Simulation summary

ωB97M-V//ωB97X-D3(BJ) predicts that gas-phase ligand exchange between MoOF4 and SiH2Cl2 to form MoH(O)F3 and SiHCl2F has an Eckart tunneling coefficient of the highest-lying transition state at 100 °C of 1, an Eckart tunneling coefficient of the highest-lying transition state at 200 °C of 1, an Eckart tunneling coefficient of the highest-lying transition state at 300 °C of 1 and an Eckart tunneling coefficient of the highest-lying transition state at 400 °C of 1.
ωB97M-V//ωB97X-D3(BJ) predicts that the vapor-phase conversion of Co(CO)3 into Co(C2H5)I(CO)3 via CH3CH2I oxidative addition has an Eckart tunneling coefficient of the highest-lying transition state at 100 °C of 1.1, an Eckart tunneling coefficient of the highest-lying transition state at 200 °C of 1.1, an Eckart tunneling coefficient of the highest-lying transition state at 300 °C of 1 and an Eckart tunneling coefficient of the highest-lying transition state at 400 °C of 1.
ωB97M-V//ωB97X-D3(BJ) gives vapor-phase SiF2 insertion into a bond of SiHCl3 producing SiHF2SiCl3 an Eckart tunneling coefficient of the highest-lying transition state at 100 °C of 1.1, an Eckart tunneling coefficient of the highest-lying transition state at 200 °C of 1, an Eckart tunneling coefficient of the highest-lying transition state at 300 °C of 1 and an Eckart tunneling coefficient of the highest-lying transition state at 400 °C of 1.
ωB97M-V//ωB97X-D3(BJ) gives vapor-phase SiH2 insertion into a bond of SiF4 producing SiH2FSiF3 an Eckart tunneling coefficient of the highest-lying transition state at 100 °C of 1, an Eckart tunneling coefficient of the highest-lying transition state at 200 °C of 1, an Eckart tunneling coefficient of the highest-lying transition state at 300 °C of 1 and an Eckart tunneling coefficient of the highest-lying transition state at 400 °C of 1.
ωB97M-V//ωB97X-D3(BJ) gives the gas-phase reaction Si(CH3)3(N(CH3)2) + Si(OH)2(OSiH3)2 → Si(CH3)3(OSi(OH)(OSiH3)2) + HN(CH3)2 (second reactant: a molecular model of a geminal silanol; surface modeled: silica) an Eckart tunneling coefficient of the highest-lying transition state at 100 °C of 1, an Eckart tunneling coefficient of the highest-lying transition state at 200 °C of 1, an Eckart tunneling coefficient of the highest-lying transition state at 300 °C of 1 and an Eckart tunneling coefficient of the highest-lying transition state at 400 °C of 1.
ωB97M-V//ωB97X-D3(BJ) (ωB97X-V for some structures) gives the gas-phase reaction MoOF4 + Si(NH2)4 → Mo(OSi(NH2)3)(NH2)F4 (second reactant: a molecular model of an amino group; surface modeled: silicon nitride) an Eckart tunneling coefficient of the highest-lying transition state at 100 °C of 1, an Eckart tunneling coefficient of the highest-lying transition state at 200 °C of 1, an Eckart tunneling coefficient of the highest-lying transition state at 300 °C of 1 and an Eckart tunneling coefficient of the highest-lying transition state at 400 °C of 1.
ωB97M-V//ωB97X-D3(BJ) gives the gas-phase conversion of IrCl3 to Ir(SiH3)Cl2 via silylation by SiH4 with release of HCl an Eckart tunneling coefficient of the highest-lying transition state at 100 °C of 1, an Eckart tunneling coefficient of the highest-lying transition state at 200 °C of 1, an Eckart tunneling coefficient of the highest-lying transition state at 300 °C of 1 and an Eckart tunneling coefficient of the highest-lying transition state at 400 °C of 1.
ωB97M-V//ωB97X-D3(BJ) gives the gas-phase reaction HfCl4 + SiF(OH)(OSiH3)2 → Hf(OSiF(OSiH3)2)Cl3 + HCl (second reactant: a molecular model of a silanol beside a fluoride; surface modeled: silica) (remark: another of the model's groups binds in the highest saddle, which may lie too low) an Eckart tunneling coefficient of the highest-lying transition state at 100 °C of 1, an Eckart tunneling coefficient of the highest-lying transition state at 200 °C of 1, an Eckart tunneling coefficient of the highest-lying transition state at 300 °C of 1 and an Eckart tunneling coefficient of the highest-lying transition state at 400 °C of 1.
ωB97M-V//ωB97X-D3(BJ) predicts that the gas-phase reaction CoCp(CO)2 + SiH(NH2)3 → CoH(CO)2 + Si(NH2)3(cyclo[CHCHCHCHCH]) (second reactant: a molecular model of a hydride on nitride; surface modeled: silicon nitride) (remark: another of the model's groups binds in the highest saddle, which may lie too low) has an Eckart tunnelling correction κ (triplet path, highest transition state, 100 °C) of 1, an Eckart tunnelling correction κ (triplet path, highest transition state, 200 °C) of 1, an Eckart tunnelling correction κ (triplet path, highest transition state, 300 °C) of 1 and an Eckart tunnelling correction κ (triplet path, highest transition state, 400 °C) of 1.
ωB97M-V//ωB97X-D3(BJ) (ωB97X-V for some structures) gives the vapor-phase conversion of Ru(C6H6) into RuH(C6H6)(NH2) via NH3 oxidative addition an Eckart tunnelling correction κ (triplet path, highest transition state, 100 °C) of 2.4, an Eckart tunnelling correction κ (triplet path, highest transition state, 200 °C) of 1.7, an Eckart tunnelling correction κ (triplet path, highest transition state, 300 °C) of 1.5 and an Eckart tunnelling correction κ (triplet path, highest transition state, 400 °C) of 1.3.
ωB97M-V//ωB97X-D3(BJ) predicts that the gas-phase conversion of MoO2Cl2 to MoO2(SiH3)Cl via silylation by SiH4 with release of HCl has an Eckart tunneling coefficient of the highest-lying transition state at 100 °C of 1.3, an Eckart tunneling coefficient of the highest-lying transition state at 200 °C of 1.2, an Eckart tunneling coefficient of the highest-lying transition state at 300 °C of 1.1 and an Eckart tunneling coefficient of the highest-lying transition state at 400 °C of 1.1.
ωB97M-V//ωB97X-D3(BJ) predicts that the gas-phase ligand exchange Ru(C2H5)Cp(CO)2 + SiH3N(CH3)2 → Ru(N(CH3)2)Cp(CO)2 + SiH3CH2CH3 has an Eckart tunneling coefficient of the highest-lying transition state at 100 °C of 1.1, an Eckart tunneling coefficient of the highest-lying transition state at 200 °C of 1, an Eckart tunneling coefficient of the highest-lying transition state at 300 °C of 1 and an Eckart tunneling coefficient of the highest-lying transition state at 400 °C of 1.
ωB97M-V//ωB97X-D3(BJ) gives the gas-phase reaction Mo(MeCp)(CO)(NO) + SiH3OH → MoH(OSiH3)(MeCp)(CO)(NO) (second reactant: a molecular model of a lone silanol, in its smallest model; surface modeled: silica) an Eckart tunneling coefficient of the highest-lying transition state at 100 °C of 1, an Eckart tunneling coefficient of the highest-lying transition state at 200 °C of 1, an Eckart tunneling coefficient of the highest-lying transition state at 300 °C of 1 and an Eckart tunneling coefficient of the highest-lying transition state at 400 °C of 1.
ωB97M-V//ωB97X-D3(BJ) predicts that the gas-phase reaction WCl5 + Si(OCH3)(OSiH3)3 → W(OSi(OSiH3)3)Cl4 + CH3Cl (second reactant: a molecular model of a methoxy group; surface modeled: silica) has an Eckart tunneling coefficient of the highest-lying transition state at 100 °C of 1.5, an Eckart tunneling coefficient of the highest-lying transition state at 200 °C of 1.3, an Eckart tunneling coefficient of the highest-lying transition state at 300 °C of 1.2 and an Eckart tunneling coefficient of the highest-lying transition state at 400 °C of 1.1.
ωB97M-V//ωB97X-D3(BJ) gives the gas-phase reaction MoCl5 + C6H5OH → Mo(OC6H5)Cl4 + HCl (second reactant: a molecular model of a phenolic hydroxyl; surface modeled: an oxidised carbon mask, or a resist) an Eckart tunneling coefficient of the highest-lying transition state at 100 °C of 1.5, an Eckart tunneling coefficient of the highest-lying transition state at 200 °C of 1.3, an Eckart tunneling coefficient of the highest-lying transition state at 300 °C of 1.2 and an Eckart tunneling coefficient of the highest-lying transition state at 400 °C of 1.2.
ωB97M-V//ωB97X-D3(BJ) gives the oxidative addition reaction Ir(Me-amd)(CO)2(g) + HCl(g) → IrH(Me-amd)Cl(CO)2(g) (Me-amd: N,N'-dimethylacetamidinate) an Eckart tunneling coefficient of the highest-lying transition state at 100 °C of 1.2, an Eckart tunneling coefficient of the highest-lying transition state at 200 °C of 1.1, an Eckart tunneling coefficient of the highest-lying transition state at 300 °C of 1.1 and an Eckart tunneling coefficient of the highest-lying transition state at 400 °C of 1.1.
ωB97M-V//ωB97X-D3(BJ) predicts that gas-phase ligand exchange between RhF6 and Al(CH3)3 to form Rh(CH3)F5 and Al(CH3)2F has an Eckart tunneling coefficient of the highest-lying transition state at 100 °C of 1, an Eckart tunneling coefficient of the highest-lying transition state at 200 °C of 1, an Eckart tunneling coefficient of the highest-lying transition state at 300 °C of 1 and an Eckart tunneling coefficient of the highest-lying transition state at 400 °C of 1.
ωB97M-V//ωB97X-D3(BJ) gives the gas-phase oxidative addition WCp2 + CH3OH → WH(CH3O)Cp2 an Eckart tunneling correction factor for the highest transition state on the singlet pathway at 100 °C of 3.2, an Eckart tunneling correction factor for the highest transition state on the singlet pathway at 200 °C of 2, an Eckart tunneling correction factor for the highest transition state on the singlet pathway at 300 °C of 1.6 and an Eckart tunneling correction factor for the highest transition state on the singlet pathway at 400 °C of 1.4.
ωB97M-V//ωB97X-D3(BJ) gives the gas-phase reaction MoCl5 + SiH(OSiH3)3 → Mo(Si(OSiH3)3)Cl4 + HCl (second reactant: a molecular model of a hydride; surface modeled: silica) (remark: another of the model's groups binds in the highest saddle, which may lie too low) an Eckart tunneling coefficient of the highest-lying transition state at 100 °C of 1.1, an Eckart tunneling coefficient of the highest-lying transition state at 200 °C of 1.1, an Eckart tunneling coefficient of the highest-lying transition state at 300 °C of 1 and an Eckart tunneling coefficient of the highest-lying transition state at 400 °C of 1.
ωB97M-V//ωB97X-D3(BJ) gives the gas-phase reaction NH3 + cyclo[OSiH2OSiH2] → NH2SiH2OSiH2OH (second reactant: a molecular model of a siloxane ring of two Si; surface modeled: silica) an Eckart tunneling coefficient of the highest-lying transition state at 100 °C of 1, an Eckart tunneling coefficient of the highest-lying transition state at 200 °C of 1, an Eckart tunneling coefficient of the highest-lying transition state at 300 °C of 1 and an Eckart tunneling coefficient of the highest-lying transition state at 400 °C of 1.
ωB97M-V//ωB97X-D3(BJ) gives the gas-phase oxidative addition IrCp(CO) + H2O → IrHCp(OH)(CO) an Eckart tunneling correction factor for the highest transition state on the singlet pathway at 100 °C of 1, an Eckart tunneling correction factor for the highest transition state on the singlet pathway at 200 °C of 1, an Eckart tunneling correction factor for the highest transition state on the singlet pathway at 300 °C of 1 and an Eckart tunneling correction factor for the highest transition state on the singlet pathway at 400 °C of 1.
ωB97M-V//ωB97X-D3(BJ) predicts that the abstraction reaction CrO2Cl2 + H → CrO2Cl + HCl in the gas phase has an Eckart tunneling coefficient of the highest-lying transition state at 100 °C of 3.9, an Eckart tunneling coefficient of the highest-lying transition state at 200 °C of 2.3, an Eckart tunneling coefficient of the highest-lying transition state at 300 °C of 1.8 and an Eckart tunneling coefficient of the highest-lying transition state at 400 °C of 1.5.
ωB97M-V//ωB97X-D3(BJ) gives the gas-phase reaction HfCl4 + Si(NH2)4 → Hf(NHSi(NH2)3)Cl3 + HCl (second reactant: a molecular model of an amino group; surface modeled: silicon nitride) (remark: another of the model's groups binds in the highest saddle, which may lie too low) an Eckart tunneling coefficient of the highest-lying transition state at 100 °C of 1, an Eckart tunneling coefficient of the highest-lying transition state at 200 °C of 1, an Eckart tunneling coefficient of the highest-lying transition state at 300 °C of 1 and an Eckart tunneling coefficient of the highest-lying transition state at 400 °C of 1.
ωB97M-V//ωB97X-D3(BJ) gives the ligand-exchange reaction Ir(acac)(CO)2 + SiH2Cl2 → IrH(CO)2 + SiHCl2OC(CH3)(CHC(CH3)(O)) in the gas phase (acac: acetylacetonate) an Eckart tunneling coefficient of the highest-lying transition state at 100 °C of 1, an Eckart tunneling coefficient of the highest-lying transition state at 200 °C of 1, an Eckart tunneling coefficient of the highest-lying transition state at 300 °C of 1 and an Eckart tunneling coefficient of the highest-lying transition state at 400 °C of 1.